| Crystal | Space group | Case | Functional | Remark | Energy of formation [eV] |
|---|---|---|---|---|---|
| Ca2NiC2 | P-3m1 | neutral Ni vacancy, 30-atom cell, from the pure elements | rev-vdW-DF2 | doubtful: it includes the strain energy of another functional's geometry | 1.79 |
| Cr2WMoC4 | Pmm2 | neutral Mo-on-W antisite, 32-atom cell, from the pure elements | r2SCAN+rVV10 | - | 0.00 |